{"formula": "zirconium niobium silicide Zr3Nb5Si8", "sg": "Pm", "xc": "PET-MAD-S 1.6 (machine-learned potential)", "remark": "without LO-TO splitting", "highest phonon wavenumber at q = 0 (without LO–TO splitting) [cm⁻¹]": 458}
{"formula": "Pd-Au-In compound Pd5AuIn4", "sg": "P4/mmm", "xc": "MACE-MPA-0 (machine-learned potential)", "remark": "without LO-TO splitting", "highest phonon wavenumber at q = 0 (without LO–TO splitting) [cm⁻¹]": 149}
{"formula": "Na-Ca-Tl-Sn compound NaCaTlSn", "sg": "F-43m", "xc": "PBEsol", "remark": "without LO-TO splitting", "highest phonon wavenumber at q = 0 (without LO–TO splitting) [cm⁻¹]": 166}
{"formula": "Ca-Pt-Ag compound Ca4PtAg", "sg": "C2/c", "xc": "PET-OMat-S (machine-learned potential)", "remark": "without LO-TO splitting", "highest phonon wavenumber at q = 0 (without LO–TO splitting) [cm⁻¹]": 210}
{"formula": "bismuth gallium chloride BiGaCl6", "sg": "R-3", "xc": "PET-OMat-S+D3(BJ) (machine-learned potential)", "remark": "without LO-TO splitting", "highest phonon wavenumber at q = 0 (without LO–TO splitting) [cm⁻¹]": 298}
{"formula": "strontium calcium selenide Sr3CaSe4", "sg": "Pm-3m", "case": "sheared by +2.25% between the [110] and [001] axes", "xc": "PBEsol", "remark": "without LO-TO splitting", "highest phonon wavenumber at q = 0 (without LO–TO splitting) [cm⁻¹]": 161}
{"formula": "sodium lithium niobium sulfide NaLiNb2S4", "sg": "P-3m1", "xc": "rVV10", "remark": "without LO-TO splitting", "highest phonon wavenumber at q = 0 (without LO–TO splitting) [cm⁻¹]": 409}
{"formula": "Pd6In", "sg": "R-3", "xc": "PBEsol", "remark": "without LO-TO splitting", "highest phonon wavenumber at q = 0 (without LO–TO splitting) [cm⁻¹]": 200}
{"formula": "yttrium copper oxide Y3CuO", "sg": "P4/mbm", "xc": "LDA", "remark": "without LO-TO splitting", "highest phonon wavenumber at q = 0 (without LO–TO splitting) [cm⁻¹]": 414}
{"formula": "Nb-Rh-Fe compound NbRh2Fe", "sg": "P4/mmm", "xc": "SevenNet-0 (machine-learned potential)", "remark": "without LO-TO splitting", "highest phonon wavenumber at q = 0 (without LO–TO splitting) [cm⁻¹]": 242}
{"formula": "Ba2Cl3Br", "sg": "P-3m1", "xc": "PBEsol", "remark": "without LO-TO splitting", "highest phonon wavenumber at q = 0 (without LO–TO splitting) [cm⁻¹]": 213}
{"formula": "Nb7Ni", "sg": "R-3m", "xc": "PBEsol", "remark": "without LO-TO splitting", "highest phonon wavenumber at q = 0 (without LO–TO splitting) [cm⁻¹]": 243}